Simulation summary

1. rhombohedral Lu(OH)₃ (R-3): r²SCAN shifted to the HSE06 gap n_∞ 1.65, optical dielectric constant 2.73, index of refraction at 589 nm 1.67, optical anisotropy Δn in the long-wavelength limit 0.002, Δn(589 nm) 0.002, ν_d 68
2. rhombohedral CaTi(SO₄)₃ (R3c): r²SCAN shifted to the HSE06 gap n_∞ 1.69, optical dielectric constant 2.86, index of refraction at 589 nm 1.74, optical anisotropy Δn in the long-wavelength limit 0.006, Δn(589 nm) 0.007, ν_d 21
3. monoclinic CdBeSe₂ (Cm): r²SCAN shifted to the HSE06 gap n_∞ 2.45, optical dielectric constant 5.98, index of refraction at 589 nm 2.60, optical anisotropy Δn in the long-wavelength limit 0.091, Δn(589 nm) 0.099, direct absorption edge (α = 1 μm⁻¹) 2.63 eV
4. monoclinic GdYO₂(OH)₂ (Pm): r²SCAN shifted to the HSE06 gap n_∞ 1.85, optical dielectric constant 3.43, index of refraction at 589 nm 1.88, optical anisotropy Δn in the long-wavelength limit 0.049, Δn(589 nm) 0.051, ν_d 49
5. orthorhombic C₅H₅NO₅S (P2₁2₁2₁): r²SCAN+rVV10 shifted to the HSE06 gap n_∞ 1.63, optical dielectric constant 2.65, index of refraction at 589 nm 1.64, optical anisotropy Δn in the long-wavelength limit 0.111, Δn(589 nm) 0.118, ν_d 64
6. monoclinic Tl₃PmTb₂S₆ (C2/m): r²SCAN+rVV10 shifted to the HSE06 gap n_∞ 2.59, optical dielectric constant 6.72, index of refraction at 589 nm 2.78, optical anisotropy Δn in the long-wavelength limit 0.059, Δn(589 nm) 0.075, direct absorption edge (α = 1 μm⁻¹) 3.08 eV
7. CaCrO4 (I41/a): r²SCAN shifted to the HSE06 gap n_∞ 2.17, optical dielectric constant 4.69, index of refraction at 589 nm 2.26, optical anisotropy Δn in the long-wavelength limit 0.064, Δn(589 nm) 0.066, ν_d 15
8. BaSr2I6 (C2/m): r²SCAN+rVV10 shifted to the HSE06 gap n_∞ 1.87, optical dielectric constant 3.49, index of refraction at 589 nm 1.92, optical anisotropy Δn in the long-wavelength limit 0.024, Δn(589 nm) 0.025, ν_d 24
9. monoclinic CoGa₂F₉ (C2/m): r²SCAN+U shifted to the HSE06 gap n_∞ 1.47, optical dielectric constant 2.16, index of refraction at 589 nm 1.49, optical anisotropy Δn in the long-wavelength limit 0.054, Δn(589 nm) 0.062, ν_d 36
10. monoclinic MnPS₃ (P2₁/c): r²SCAN shifted to the HSE06 gap n_∞ 2.41, optical dielectric constant 5.81, index of refraction at 589 nm 2.53, optical anisotropy Δn in the long-wavelength limit 0.138, Δn(589 nm) 0.152, ν_d 15
11. triclinic C₉H₁₀ClNO (P-1): r²SCAN+rVV10 shifted to the HSE06 gap n_∞ 1.84, optical dielectric constant 3.38, index of refraction at 589 nm 1.94, optical anisotropy Δn in the long-wavelength limit 0.529, Δn(589 nm) 0.662, ν_d 6.8
12. AgMn2InS4 (I-42m): r²SCAN shifted to the HSE06 gap n_∞ 2.38, optical dielectric constant 5.67, index of refraction at 589 nm 2.55, optical anisotropy Δn in the long-wavelength limit 0.012, Δn(589 nm) 0.006, direct absorption edge (α = 1 μm⁻¹) 2.72 eV
13. CsTlCeCl6 (P-31c): r²SCAN+rVV10 shifted to the HSE06 gap n_∞ 1.77, optical dielectric constant 3.15, index of refraction at 589 nm 1.87, optical anisotropy Δn in the long-wavelength limit 0.075, Δn(589 nm) 0.121, direct absorption edge (α = 1 μm⁻¹) 2.76 eV
14. monoclinic CrNbO₄ (C2/m): r²SCAN+U shifted to the HSE06 gap n_∞ 2.14, optical dielectric constant 4.60, index of refraction at 589 nm 2.21, optical anisotropy Δn in the long-wavelength limit 0.097, Δn(589 nm) 0.108, ν_d 23
15. monoclinic CsKAuP (P2₁/m): r²SCAN+rVV10 shifted to the HSE06 gap n_∞ 2.60, optical dielectric constant 6.74, index of refraction at 589 nm 3.16, optical anisotropy Δn in the long-wavelength limit 0.496, Δn(589 nm) 1.128, direct absorption edge (α = 1 μm⁻¹) 1.68 eV
16. KSb (P21/c): r²SCAN+rVV10 shifted to the HSE06 gap n_∞ 2.80, optical dielectric constant 7.84, index of refraction at 589 nm 3.43, optical anisotropy Δn in the long-wavelength limit 0.462, Δn(589 nm) 0.758, direct absorption edge (α = 1 μm⁻¹) 1.35 eV